Calculated properties

We ran transition-state theory on r2SCAN+rVV10 (no better than guessing on published processes) on the initial uptake of tricarbonyl(2,3-dimethylbutadiene)ruthenium after the inhibitor trimethoxy(propyl)silane (100 Pa; a full layer wherever it stays) on bare Ru(0001) versus amorphous Si3N4 with 4.3 NH2 and 4.3 NH per nm² (precursor at 10 Pa) (remark: this method missed its lab check on sticking probabilities; first steps on ideal surfaces, not a film's selectivity; one patch of a glass that a learned potential made; the slab has a lower form; this approach missed its lab check on selectivity; uptake on Ru(0001) may be too high) and found that its orders of magnitude by which uptake on Ru(0001) is faster than on Si3N4 at 150 °C is -0.9, its orders of magnitude by which uptake on Ru(0001) is faster than on Si3N4 at 250 °C is -1.2 and its orders of magnitude by which uptake on Ru(0001) is faster than on Si3N4 at 350 °C is -1.4.